Computed values

PBEsol+D3(BJ) predicts that In4Se3S (P3m1) has a hole conductivity effective mass (directional harmonic mean) of 0.123 m_0.

LDA gives Cd$_3$S$_2$Se (Cm) (-2.25% equibiaxial strain in (100), other strain components zero) a hole conductivity effective mass (directional harmonic mean) of 0.232 m_0, an energy relative to the unstrained structure of 11.16 meV per atom and an average in-plane stress (tensile positive) of -3.265 GPa.

GGA-PBEsol predicts that tetragonal WO$_3$ (P4/nmm) (-1.5% (001) biaxial strain) (remark: doubtful) has a hole conductivity effective mass (directional harmonic mean) of 1.597 m_0.

r²SCAN gives ScAlGa$_2$O$_6$ (Cm) (remark: doubtful) a hole conductivity effective mass (directional harmonic mean) of 2.876 m_0.

GFN1-xTB (tight binding) gives WSSe (P$\bar{6}$m2) (-3% equibiaxial strain in (0001), other strain components zero) a hole conductivity effective mass (directional harmonic mean) of 1.425 m_0, an energy relative to the unstrained structure of 23.41 meV per atom and an average in-plane stress (tensile positive) of -7.561 GPa.

r²SCAN gives MgSn$_3$Cd$_2$O$_6$ (P4mm) a hole conductivity effective mass (directional harmonic mean) of 0.871 m_0.

PBEsol+U gives chalcopyrite ZnSiAs$_2$ (-3% (100) biaxial strain) a hole conductivity effective mass (directional harmonic mean) of 0.173 m_0, an energy relative to the unstrained structure of 15.31 meV per atom and an average in-plane stress (tensile positive) of -3.938 GPa.

GGA-PBEsol predicts that Fe$_2$Se$_3$O$_9$ (P6$_3$/m) (uniaxial strain ε = +3% along [0001]) (remark: not the ground state; doubtful) has a hole conductivity effective mass (directional harmonic mean) of 3.198 m_0.

GGA-PBE gives CsRbPtCl6 (F-43m) (at 8 GPa) a hole conductivity effective mass (directional harmonic mean) of 2.474 m_0.

vdW-DF2 predicts that cubic perovskite RbPbCl$_3$ (Pm$\bar{3}$m) (under 1 GPa) has a hole conductivity effective mass (directional harmonic mean) of 0.188 m_0.

PBE+D3(BJ) gives TiBr4 (C2/c) (-2.4% biaxial strain in the (001) plane) a hole conductivity effective mass (directional harmonic mean) of 0.844 m_0, an energy relative to the unstrained structure of 3.241 meV per atom and an average in-plane stress (tensile positive) of -0.689 GPa.

rVV10 predicts that GeSb$_2$S$_4$ (R3m) (uniaxial strain ε = -0.5% along [0001]) (remark: doubtful: the gap is so narrow that the bands may be inverted) has a hole conductivity effective mass (directional harmonic mean) of 0.364 m_0.